DFT results

We ran harmonic transition-state theory on RPBE//rev-vdW-DF2 on the reaction CH3CH(CH3)OH* → CH3CH(CH2)OH* + H* on Ir(111) precovered with 7.8 CO per nm² (1.03 nm² cell) (remark: the layer rearranges into a higher form than its reference, and a lower one may exist; may be too fast, as any rise to the separated fragments isn't counted) and found that its log₁₀ of the reaction probability per gas-surface collision at 300 °C, without blocking by the layer is -25.9.

When SiH3N(CH3)2* → N(CH3)2* + SiH3* on TaSi2(10-12) with Si termination and a CH3 precoverage of 7.9 per nm² (1.53 nm² of surface per periodic cell) is calculated with harmonic transition-state theory on r²SCAN+rVV10//rev-vdW-DF2 (remark: the same calculation in rev-vdW-DF2 missed its lab check on clean surfaces' barriers; the layer has a lower arrangement that the search missed; the saddle has no imaginary mode on a rigid slab; the surface itself rearranges; the layer rearranges into a higher form than its reference, and a lower one may exist; may be too fast, as any rise to the separated fragments isn't counted), the log₁₀ of the reaction probability per gas-surface collision at 300 °C, without blocking by the layer is -15.7.

When the reaction CH3OH* → CH2OH* + H* on Mo(321) precovered with 3.0 (CH3)3CN per nm² (1.67 nm² cell) is calculated with harmonic transition-state theory on RPBE//rev-vdW-DF2 (remark: the layer has a lower arrangement that the search missed; the layer rearranges into a higher form than its reference, and a lower one may exist; the search may have missed a lower arrangement of the layer; any barrier to entering the layer is left out), the log₁₀ of the reaction probability per gas-surface collision at 300 °C, without blocking by the layer is -15.1.

When the step HCOOH* → CHOH* + O* on p-cymene-precovered Ru(0001) (0.6 p-cymene/nm²) (1.59 nm² cell, cymene: p-cymene) is calculated with harmonic transition-state theory on rev-vdW-DF2 (remark: this method missed its lab check on clean surfaces' barriers; any barrier to entering the layer is left out), the log₁₀ of the reaction probability per gas-surface collision at 300 °C, without blocking by the layer is -2.1.

We ran harmonic transition-state theory on r²SCAN+rVV10//rev-vdW-DF2 on the reaction Rh(MeCp)(chd)* → Rh(chd)* + (MeCp)* on Rh(111) precovered with 10.2 H per nm² (1.57 nm² cell, chd: 1,3-cyclohexadiene) (remark: the same calculation in rev-vdW-DF2 missed its lab check on clean surfaces' barriers; the path may rise further; any barrier to entering the layer is left out; only an estimate, as no saddle converged; the slab's lower magnetic state isn't used; may be too fast, as any rise to the separated fragments isn't counted) and found that its log₁₀ of the reaction probability per gas-surface collision at 300 °C, without blocking by the layer is 0.0.

When the reaction Sc(Me-amd)3* → Sc(Me-amd)2* + Me-amd* on Al/Sc-terminated Al3Sc(111) (Me-amd: N,N'-dimethylacetamidinate) is calculated with harmonic transition-state theory on RPBE//rev-vdW-DF2, the log10 of the reaction probability per incident gas molecule at 300 °C is -14.4.

When the reaction SiCl4* → SiCl3* + Cl* on Si-terminated tetragonal MoSi2(112) precovered with 3.6 (Cp) per nm² (1.65 nm² of surface per periodic cell) is calculated with harmonic transition-state theory on RPBE//rev-vdW-DF2 (remark: the barrier may be too high, as the path starts above the reactants' lowest state; the layer rearranges into a higher form than its reference, and a lower one may exist; the search may have missed a lower arrangement of the layer; the saddle is mainly another motion than the bond's breaking; may be too fast, as any rise to the separated fragments isn't counted), the log₁₀ of the reaction probability per gas-surface collision at 300 °C, without blocking by the layer is -44.2.

When SiCl4* dissociation to SiCl3* and Cl* on the Ni/Si-terminated NiSi(111) surface at a preadsorbed CO coverage of 6.9 nm⁻² (1.16 nm² of surface per periodic cell) is calculated with harmonic transition-state theory on RPBE//rev-vdW-DF2 (remark: the surface itself rearranges; may be too fast, as any rise to the separated fragments isn't counted), the log₁₀ of the reaction probability per gas-surface collision at 300 °C, without blocking by the layer is -30.1.